DFT results

formula	system	method	remark	O–Mg bond length [Å]	surface–adsorbate O–C bond length [Å]
clean MgO(100) surface	surface O atom (bonded to Mg, and to C of the adsorbate; 2.2 Å above the adsorbate-free surface's top heavy atom) beside reacted hexafluorobutadiene (split into C4F5 (on Mg and O) and F (on Mg)), adsorption density 0.71 nm⁻²	r2SCAN+rVV10	other products may be lower	2.04	1.23